Computed values

formula; symmetry; case; theory; volume [Å³/atom]
Bi2In2S5O; P1; under biaxial strain of -2.25% in the (010) plane; r2SCAN+SOC; 23